DFT results

* MnPdAl2 [No. 123]: PBEsol+DMFT largest lasting moment of a d shell in the paramagnet 2.523 μB, largest instantaneous moment of a d shell 2.938 μB
* Zr2WVC4(11-20) [No. 160], film thickness 4.7 Å: r2SCAN+SOC work function 3.8 eV